- Ta₄BC (I422): DFT (PBE) density of states within about 0.2 eV of the Fermi energy 0.499 states/eV per atom